{"formula": "La-Ga compound LaGa₃", "sg": "P6₃/mmc", "case": "neutral La antisite on the Ga site (La(Ga)), 24-atom supercell", "xc": "HSE06", "D(E) averaged from about 0.4 eV below to about 0.4 eV above E_F [states/eV per atom]": 0.318}
{"formula": "Ta-Co-Al compound TaCo₂Al", "sg": "Fm3̄m", "case": "Cu incorporated on the Co sublattice (Cu(Co)), substitution level 1/16", "xc": "PBEsol", "D(E) averaged from about 0.4 eV below to about 0.4 eV above E_F [states/eV per atom]": 0.529, "spin polarization ratio near the Fermi energy [%]": 2.37, "total spin magnetic moment of the cell [μ_B]": 13.81, "largest on-site spin moment [μ_B]": 1.026}
{"formula": "Ta-Mo compound Ta₃Mo₅", "sg": "I4mm", "case": "vanadium incorporated on the Ta sublattice (next to 8 Mo and 6 Ta), substitution level 1/12", "xc": "HISS", "D(E) averaged from about 0.4 eV below to about 0.4 eV above E_F [states/eV per atom]": 0.431}
{"formula": "Ba-Rh-Pd-Ga compound Ba₂RhPdGa", "sg": "P4/nmm", "xc": "v2-sregTM", "D(E) averaged from about 0.4 eV below to about 0.4 eV above E_F [states/eV per atom]": 0.454}
{"formula": "Fe-Pd-Au compound FePd₆Au₅", "sg": "Cmmm", "xc": "PBEsol", "D(E) averaged from about 0.4 eV below to about 0.4 eV above E_F [states/eV per atom]": 0.722, "spin polarization ratio near the Fermi energy [%]": -27.83, "Voigt–Reuss–Hill shear modulus [GPa]": 50.10, "E_Hill [GPa]": 138.1, "largest on-site spin moment [μ_B]": 3.386, "Voigt-Reuss-Hill Poisson ratio ν_VRH": 0.379}
{"formula": "Ba-Mg-In-Ga compound Ba₂Mg₄In₃Ga", "sg": "P4̄m2", "xc": "mBEEF", "D(E) averaged from about 0.4 eV below to about 0.4 eV above E_F [states/eV per atom]": 0.602}
{"formula": "Nb5Te4", "sg": "I4/m", "xc": "vdW-DF3-opt2", "D(E) averaged from about 0.4 eV below to about 0.4 eV above E_F [states/eV per atom]": 0.658}
{"formula": "Ca-Pt-Cu-Al compound Ca₂Pt₃CuAl₄", "sg": "C222", "xc": "PBEsol", "D(E) averaged from about 0.4 eV below to about 0.4 eV above E_F [states/eV per atom]": 0.505}
{"formula": "Mn-Co-Pt-Ni compound Mn₂Co₃Pt₄Ni₃", "sg": "P2/m", "xc": "PBEsol", "D(E) averaged from about 0.4 eV below to about 0.4 eV above E_F [states/eV per atom]": 1.345, "spin polarization ratio near the Fermi energy [%]": -10.77, "largest on-site spin moment [μ_B]": 3.186}
{"formula": "Mg-La-Rh-Ag compound Mg₄La₂RhAg", "sg": "Amm2", "case": "neutral native Ag interstitial (Agᵢ), 32-atom supercell", "xc": "r2SCAN", "remark": "doubtful: a label or description may not fit the structure that was computed", "D(E) averaged from about 0.4 eV below to about 0.4 eV above E_F [states/eV per atom]": 0.546}
{"formula": "titanium molybdenum germanide (TiMo₅Ge₂)", "sg": "P4̄m2", "xc": "HSE06", "D(E) averaged from about 0.4 eV below to about 0.4 eV above E_F [states/eV per atom]": 0.371}
{"formula": "Co-Ag-Cu compound CoAg₄Cu₃", "sg": "P3m1", "xc": "LDA", "D(E) averaged from about 0.4 eV below to about 0.4 eV above E_F [states/eV per atom]": 0.534, "spin polarization ratio near the Fermi energy [%]": -42.98, "largest on-site spin moment [μ_B]": 1.692}